a-Al2O3 slab with 7.2 surface OH per nm², MoCl5 adsorbed on a full inhibitor layer of isopropanol (bound by iPrOH + OH* → C3H7O* + H2O; 3.6 per nm²), less one molecule per cell,, lateral cell area: 1.11 nm²; transition-state theory on optB88-vdW//r2SCAN+rVV10 (remark: not checked against measurements; one patch of a glass that a learned potential made; the slab has a lower form; with estimated vibrations); Arrhenius parameter Ea of molecular desorption at 400 °C 0.99 eV; decadic logarithm of the molecular desorption rate constant in s⁻¹ at 250 °C 9.7; decadic logarithm of the molecular desorption rate constant in s⁻¹ at 400 °C 11.8; decadic logarithm of the molecular desorption rate constant in s⁻¹ at 550 °C 13.2
polar orthorhombic (Pca21) ZrO2 with Y on 6.25% of the cation sites, Sc on 6.25% of the cation sites and compensating vacancies on 3.12% of the O sites, stress-free, one quasi-random Zr28Y2Sc2O62 cell; DFT-PBEsol (remark: not checked against measurements; a more distorted form of the stress-free polar phase is lower); mean electronic dielectric constant 5.35
F-doped silicon oxide (SiOF) with 7 at.% F (amorphous Si36F8O68 model), reaction Si-O + HCl → Si-Cl + H-O of one molecule with one Si-O bond, at one 1.59 Å bond picked as typical, with the attacked Si bonded to 1 F and 3 O, and the leaving O to 2 Si at an angle of 153° to the bond; r2SCAN+rVV10 (remark: this method missed its lab check on reaction energies; the glass is a bond-switching model; the attacked bond doesn't fully break); G(products) − G(reactants) at 25 °C with each gas at 1 bar 1.67 eV; G(products) − G(reactants) at 400 °C with each gas at 1 bar 2.25 eV; G(products) − G(reactants) at 900 °C with each gas at 1 bar 2.99 eV
In-Ga-Zn oxide (amorphous, 2:3:1 metal atomic ratio), Ga atom (neighbours O at 1.83, 1.89, 1.94 and 2.31 Å; H at 1.61 Å; nearest metal Ga at 2.90 Å; 1.61 Å from the defect) at interstitial H (charge -1; as H on metal; nearest metals Ga at 1.6 Å, Zn at 1.7 Å, Ga at 2.5 Å, Ga at 3.0 Å and In at 3.0 Å); LAK on r2SCAN geometries (remark: such values missed their lab check; a learned potential made the glass; usually not the lowest form at this charge; includes a lasting rearrangement of the glass); ⁷¹Ga quadrupolar coupling constant C_Q 18.9 MHz; EFG asymmetry parameter η 0.51